First-principles data

According to a learned potential, Reuss's bound at 300 K, on a structure that the potential relaxed and DFT didn't, Li5Zn2Ni3In5O15 (Imm2, orthorhombic) has a Reuss bulk modulus at room temperature from a machine-learning interatomic potential of 137.5 GPa. At the derived from the Bethe-Salpeter equation (on r2SCAN's bands) and from G0W0 with the Bethe-Salpeter equation (from r2SCAN) level, (S4)(S6)(As4O6)2 (Cm, monoclinic) shows an exciton singlet–triplet splitting normalised by the singlet energy of 83 %. At the r2SCAN+rVV10 level, Ti(TeO3)2 (P2_1/c, monoclinic) shows a formation energy of -1.86 eV per atom. At the r2SCAN level, LiLa2O2(AsO4) (P-1, triclinic) shows a V/N of 14.0 A^3/atom. According to r2SCAN+rVV10, Ag2GeTe3 (Cmc21) has a theoretical energy gap of 0.31 eV. Measurements on Ag2GeTe3 (phase not stated) find a band gap of 0.25 eV (electrical). At the r2SCAN level, Mn4Ni2Al3 (I4/mmm) shows a net magnetization of 0.00 Bohr magnetons per atom. According to r2SCAN, isoferroplatinum (FePt3) has a bulk modulus B of 250 GPa. At the r2SCAN level, ZrTi4C5 (R-3m, rhombohedral) shows a ρ_calc of 5.30 g/cm^3, a formation energy with respect to competing phases of 46 meV/atom, a cohesive energy (E_coh) of 7.19 eV per atom and a density of states at the Fermi level of 0.13 per eV per atom. According to r2SCAN+rVV10, RhSiSe (P2_1/c, monoclinic) (metal: Al, role: anode) has a mean discharge potential against aluminum with a lower cut-off of 0.05 V of 0.23 V, an Al storage capacity down to 0.05 V of 1340 mAh/g and a volumetric change when discharged against aluminum to a 0.05 V cut-off of 141 %. At the r2SCAN+U level, CuMg5O6 (C2/m, monoclinic) shows a ρ_calc of 4.15 g/cm^3 and a formation energy with respect to competing phases of 18 meV/atom. According to G₀W₀@r2SCAN, with spin-orbit coupling where it matters, at 300 K, ScGeSe3 (P-31m) (start: r²SCAN, carriers: holes) has a G0W0 hole density-of-states effective mass of 3.92 mₑ. At the PBEsol level, the (101) surface of HfZn2Al (P4/mmm, tetragonal) shows a γ_surf of 2.05 J m⁻². At the PBEsol level, Sc2Nb4Zn (I4/mmm, tetragonal) shows a V/N of 18.3 A^3/atom. At the r2SCAN+U level, the (0001) surface of NaAg3Cu12O8 (R-3m) shows an ionisation energy of 5.38 eV. At the r2SCAN level, PtZn4 (Cm, monoclinic) shows a transport spin polarization (negative if minority spins dominate) of 0.00 %, a smallest principal plasma frequency of 3.98 eV, a maximum plasma frequency over all directions of 4.65 eV, a resistivity × mean free path (ρλ) of 17.8 10⁻¹⁶ Ω m², a ρλ along the best axis of 15.8 10⁻¹⁶ Ω m² and a ρλ along the worst axis of 20.2 10⁻¹⁶ Ω m². At the r2SCAN level, NaAlO2 (Pbca, orthorhombic) shows a V/N of 12.0 A^3/atom. According to HSE06, GdB3O6 (P-1) has a theoretical energy gap of 7.46 eV. According to HSE06, K4BaZn6P6 (P312) has a theoretical energy gap including spin-orbit interaction of 1.61 eV. According to r2SCAN, CdAl4P4S (R3m, rhombohedral) has a ρ_calc of 2.94 g/cm^3, a formation energy with respect to competing phases of 8 meV/atom and a cohesive energy (E_coh) of 3.96 eV per atom. According to PBEsol, the (111) surface of Zr2BeSi2As2 (P-4m2, tetragonal) has a γ_surf of 1.54 J m⁻². According to r2SCAN, Ba2ZnN2 (I4/mmm, tetragonal) has a shear modulus μ of 25 GPa and a Young's modulus E of 65 GPa. According to r2SCAN+rVV10, CdSb2 (I4122) (temperature: 300) has a r2SCAN-BTE phonon thermal conductivity at room temperature, maximised over all directions of 2.52 W m⁻¹ K⁻¹, a mean κ_lat at room temperature with no phonon–isotope scattering (r2SCAN phonon BTE) of 1.73 W m⁻¹ K⁻¹, a r2SCAN BTE 4ph share of heat-carrying phonon scattering at room temperature of 14.7 %, a phonon MFP at 50% of cumulative κL at room temperature from the Boltzmann transport equation with r2SCAN of 40.1 nm, a κph,a (300 K, r2SCAN BTE) of 1.33 W m⁻¹ K⁻¹ and a phonon thermal conductivity along b at room temperature from r²SCAN Boltzmann transport calculations of 1.33 W m⁻¹ K⁻¹. At the LDA level, PtPaSe (P4/nmm) shows a ρ_calc of 13.66 g/cm^3, a formation energy with respect to competing phases of 16 meV/atom and a density of states at the Fermi level of 1.38 per eV per atom. According to r2SCAN+rVV10, BiMg2AlTe2 (P3m1) has a V/N of 32.8 A^3/atom.